{"formula": "ordered K₁.₅Na₀.₅Te", "sg": "P-4m2", "xc": "PBEsol", "static dielectric constant ε_0": 7.3}
{"formula": "NaLiSe", "sg": "P42/mmc", "xc": "PBEsol", "static dielectric constant ε_0": 12.4}